First-principles data

Task: estimate the r2SCAN meta-GGA result for triclinic Zn6VO4(PO4)3 in #1.
Answer: mean atomic volume 13 Å3/atom